Computed values

## NbPtZn (Immm)
r2SCAN meta-GGA results
avg. Bader vol. (Nb): 13.8 Å³
avg. Bader vol. (Pt): 20.1 Å³
avg. Bader vol. (Zn): 12.0 Å³

## YMg<sub>2</sub>Au<sub>4</sub>In (R-3m)
r2SCAN meta-GGA results
avg. Bader vol. (Y): 15.1 Å³
avg. Bader vol. (Mg): 6.2 Å³
avg. Bader vol. (Au): 28.6 Å³
avg. Bader vol. (In): 18.4 Å³

## Y<sub>3</sub>Cu<sub>4</sub>Zn<sub>4</sub> (Immm)
r2SCAN meta-GGA results
avg. Bader vol. (Y): 16.0 Å³
avg. Bader vol. (Cu): 19.2 Å³
avg. Bader vol. (Zn): 17.4 Å³

## Ba<sub>2</sub>Pd<sub>5</sub>Sb (I4mm)
r2SCAN meta-GGA results
avg. Bader vol. (Ba): 26.9 Å³
avg. Bader vol. (Pd): 23.9 Å³
avg. Bader vol. (Sb): 26.2 Å³

## SrMo<sub>6</sub>Se<sub>4</sub>S<sub>4</sub> (P1)
r2SCAN meta-GGA results
avg. Bader vol. (Sr): 19.4 Å³
avg. Bader vol. (Mo): 13.8 Å³
avg. Bader vol. (Se): 27.5 Å³
avg. Bader vol. (S): 24.4 Å³

## Y2O2Se (P63/mmc)
r2SCAN meta-GGA results
avg. Bader vol. (Y): 13.3 Å³
avg. Bader vol. (O): 14.9 Å³
avg. Bader vol. (Se): 30.5 Å³

## SbO(PO4) (Fddd)
r2SCAN meta-GGA results
avg. Bader vol. (Sb): 8.7 Å³
avg. Bader vol. (P): 2.7 Å³
avg. Bader vol. (O): 14.6 Å³

## Mg<sub>5</sub>Ni<sub>9</sub>P<sub>7</sub> (P-6)
r2SCAN meta-GGA results
avg. Bader vol. (Mg): 5.3 Å³
avg. Bader vol. (Ni): 12.4 Å³
avg. Bader vol. (P): 18.6 Å³

## Nb<sub>10</sub>Ge<sub>6</sub>P (P-31m)
r2SCAN meta-GGA results
avg. Bader vol. (Nb): 15.1 Å³
avg. Bader vol. (Ge): 18.6 Å³
avg. Bader vol. (P): 17.4 Å³

## Y<sub>2</sub>ScIn (P2<sub>1</sub>/m)
r2SCAN meta-GGA results
avg. Bader vol. (Y): 21.7 Å³
avg. Bader vol. (Sc): 25.3 Å³
avg. Bader vol. (In): 43.2 Å³

## LaHfZrN<sub>3</sub> (P2<sub>1</sub>/m)
r2SCAN meta-GGA results
avg. Bader vol. (La): 18.7 Å³
avg. Bader vol. (Hf): 12.4 Å³
avg. Bader vol. (Zr): 12.5 Å³
avg. Bader vol. (N): 13.4 Å³

## Mg<sub>2</sub>PdAu (P4/mmm)
r2SCAN meta-GGA results
avg. Bader vol. (Mg): 5.6 Å³
avg. Bader vol. (Pd): 26.2 Å³
avg. Bader vol. (Au): 28.9 Å³